Computed values

We ran HSE06 on r2SCAN+rVV10 geometries on ZrSSe/SnSe2 heterobilayer (top/bottom) in AbC/AcB stacking, upper layer Se-Zr-S bottom to top (sites lettered from the bottom, anions in capitals, strained to a common lattice) (remark: not checked against measurements) and found that its VBM vs. upper vacuum level (at 0.24 of Γ→M) is -6.313 eV, its fraction of the VBM state localized on layer 1 from the bottom is 99 %, its fraction of the VBM state localized on layer 2 from the bottom is 1 %, its CBM at M vs. vacuum (top surface) is -4.985 eV, its CBM weight on layer 1 from the bottom is 43 % and its CBM weight on layer 2 from the bottom is 57 %.
When atomic Cl adsorbed on Al/Cu-terminated θ-CuAl2(101) is calculated with detailed balance with unit sticking on RPBE//rev-vdW-DF2 (remark: the same calculation in rev-vdW-DF2 missed its lab check on binding energies), the common logarithm of the desorption rate coefficient k_des in s⁻¹ at 200 °C is -22.0, the common logarithm of the desorption rate coefficient k_des in s⁻¹ at 300 °C is -15.7 and the common logarithm of the desorption rate coefficient k_des in s⁻¹ at 400 °C is -11.3.
When rhodium (100) surface, bare before adsorption, with 20.9 × 10¹⁴ H atoms/cm² adsorbed (1.15 nm² cell) is calculated with RPBE//r2SCAN+rVV10 (remark: r2SCAN+rVV10 missed its lab check on level shifts; r2SCAN+rVV10's magnetism here may be an artefact), the work function is 5.23 eV and the Φ(modified) − Φ(unmodified) is 0.30 eV.
When calcium incorporated on the tantalum sublattice (Ca_Ta) in ferroelectric lithium tantalate in R3c, #161 is calculated with r²SCAN, the number of unpaired spins in charge state +1 is 0.0, the number of unpaired spins in charge state -2 is 1 and the number of unpaired spins in charge state -3 is 0.0.
When SiH3N(CH3)2* on NiSi(010) (Ni/Si termination, cell with b < a < c) is calculated with rev-vdW-DF2 (remark: this method missed its lab check on binding energies; some starts fell apart, so it may be short-lived), the harmonic Gibbs free energy of adsorption at 10 Pa and 200 °C is -0.27 eV, the harmonic Gibbs free energy of adsorption at 10 Pa and 300 °C is 0.03 eV and the harmonic Gibbs free energy of adsorption at 10 Pa and 400 °C is 0.33 eV.
When an O atom (bonded to 3 In and 1 Ga; 2.25 Å from the defect) at an O vacancy (charge +2; the missing O was bonded to 1 In and 2 Ga; nearest metals Ga at 1.7 Å, Ga at 2.2 Å, In at 2.3 Å, Zn at 3.1 Å and In at 3.3 Å) in a-InGaZnO (In:Ga:Zn = 2:1:1) is calculated with HSE06 on r2SCAN geometries (remark: such values missed their lab check; a learned potential made the glass; includes a lasting rearrangement of the glass; the sign means little, as η is near 1), the ¹⁷O C_Q is -3.08 MHz.
When the etch step (*Si)2SiBr2 → the surface without it + SiBr2(g) (SiBr2 leaving; once the site has reacted with 1 HBr) on H/Si(111) at a coverage of one H on every top-layer Si atom (1.15 nm² cell) is calculated with transition-state theory on rev-vdW-DF2//r2SCAN+rVV10 (remark: r2SCAN+rVV10 missed its lab check on barriers; the products lie above the transition state; the saddle may be that of another motion), the log₁₀ k at 25 °C (barrier crossing, k in s⁻¹) is -23.0, the log₁₀ k at 250 °C (barrier crossing, k in s⁻¹) is -6.8 and the log₁₀ k at 600 °C (barrier crossing, k in s⁻¹) is 1.8.
We ran ωB97M-V//r2SCAN+rVV10 on the reaction CBr4(g) → CBr3* + Br* (dissociative adsorption; CBr3 goes to the P atom and Br to the Ga atom) at the two atoms of one dimer (bare Ga and bare P) on clean (2×4)-reconstructed (001) surface of GaP with mixed dimers (2.36 nm² cell) (remark: not checked against measurements) and found that its binding energy before reaction (negative if bound) is -0.51 eV and its reaction energy from separated reactants to product is -2.74 eV.
When cubic tungsten (W) in Pm-3n, #223 (A15 structure, in shear on (001) along [010], other stresses relaxed) is calculated with RPBE (remark: the same calculation in r2SCAN missed its lab check), the ideal shear strength (first maximum of the true stress) is 21.3 GPa.
When an O atom (bonded to 2 Ga and 1 Zn; 2.88 Å from the defect) at an O vacancy (charge 0; the missing O was bonded to 1 Ga and 2 Zn; nearest metals Ga at 1.5 Å, Zn at 1.7 Å, Zn at 2.2 Å, Zn at 3.1 Å and Zn at 3.2 Å) in a-InGaZnO (In:Ga:Zn = 1:1:4) is calculated with HSE06 on r2SCAN geometries (remark: such values missed their lab check; a learned potential made the glass), the ¹⁷O C_Q is 4.84 MHz.
When orthorhombic titanium disilicide (TiSi2) in Fddd, #70 (C54 structure, axes b < a < c, in compression along [100], other stresses relaxed) is calculated with r²SCAN, the volumetric strain (expansion positive) under 0.8% compressive strain is -0.7 %, the volumetric strain (expansion positive) under 2% compressive strain is -1.8 %, the volumetric strain (expansion positive) under 4% compressive strain is -3.6 %, the volumetric strain (expansion positive) under 6% compressive strain is -5.3 %, the volumetric strain (expansion positive) under 8% compressive strain is -7.1 % and the volumetric strain (expansion positive) under 10% compressive strain is -8.6 %.
We ran DD-PBE0 on HSE06 geometries on a pair made of titanium incorporated on the aluminum sublattice and a hydrogen interstitial (Ti_Al–H_i) in aluminum nitride (AlN) (charge +1, spin 1/2, about Cs symmetry, nucleus: Al with 4 N at 1.88 to 1.90 Å, 3.21 Å from the atom with the most spin) (remark: this charge is never the stable one; the isotropic part lacks core polarization) and found that its ²⁷Al isotropic hyperfine coupling constant is 16.3 MHz and its ²⁷Al anisotropic hyperfine constant b (A∥ = a + 2b) is 1.30 MHz.
We ran HSE06 on r2SCAN geometries on an H atom (of a hydroxyl; nearest O at 0.974 and 1.87 Å; its O has In at 2.19 Å (which has 6 O), In at 2.20 Å (6 O), In at 2.34 Å (4 O)) at interstitial H (charge -1; as a hydroxyl; nearest metals In at 2.5 Å, Ga at 2.6 Å, In at 2.6 Å, In at 2.7 Å and In at 3.3 Å) in amorphous In-Ga oxide (In:Ga = 2:1) (remark: such values missed their lab check, which had only other elements; a learned potential made the glass; metals trap two of the electrons, and in HSE06 such forms are almost never as stable as charge +1) and found that its quadrupolar coupling C_Q(²H) is 0.272 MHz and its EFG asymmetry parameter η is 0.04.
When GaN(0001), with NH2 on three in four of the top Ga atoms and NH3 on the rest, after adsorbing 7.6 HCl per nm² (1.05 nm² cell) is calculated with HSE06//r2SCAN+rVV10 (remark: a rebuilt layer, which a real surface needn't reach; the polar slab has an unscreened field), the E_HOMO of the slab's top half (vs. vacuum level) is -6.01 eV and the conduction band minimum of the slab's upper half relative to vacuum is -2.06 eV.
When SrHfO3 perovskite with 1 W on Hf sites and 1 strontium vacancy per 8 f.u. (lowest arrangement found, stress-free, space group P1, pseudocubic axes a ≤ b ≤ c) is calculated with GGA-PBEsol (remark: not checked against measurements), the cell parameter a is 4.041 Å, the b lattice parameter is 4.049 Å, the c is 4.064 Å, the volume per formula unit is 66.49 Å³, the ⟨B–X–B⟩ angle (B = octahedral cation, X = bridging anion) is 159.8 deg and the largest cell-angle deviation Δθ_max from 90° is 0.2 deg.
When the band of the antisymmetric Si-F stretch of F bonded to Si (the lower in wavenumber of 2 such; one mode per cell) at the reacting site before the step F* + SiF3* → SiF4 (earlier: SiF4 dissociates at its bond to F) on clean Ir(111) (1.0 nm² cell) is calculated with GGA-PBEsol (remark: not checked against measurements), the IR intensity per cell with the field normal to the surface is 9.7 km/mol.